Simulation summary

Calculations on Ta2AlScO8 (Cmmm, no. 65) with MACE-MPA-0 (machine-learned potential) yield a compression modulus of 190 GPa.
Calculations on In4Sb3As (Pm-3m) with LDA yield a compression modulus of 63 GPa.
With PET-OMAD-S (machine-learned potential), we obtain for Cd4SSe2Te (R3m, no. 160) a compression modulus of 65 GPa.
Calculations on Al7P4Sb3 (R3, no. 146) with SevenNet-l3i5 (machine-learned potential) yield a compression modulus of 62 GPa.
Calculations on HfWAu8 (Cmmm) with PET-MAD-S 1.6 (machine-learned potential) yield a compression modulus of 135 GPa.
Calculations on V6CuNi (Pm-3) with PBEsol yield a compression modulus of 209 GPa.
Calculations on NbCsS2 (P-6m2, no. 187) with PBEsol yield a compression modulus of 76 GPa.
Calculations on BGe2P (I-42d, no. 122) with MACE-MPA-0 (machine-learned potential) yield a compression modulus of 114 GPa.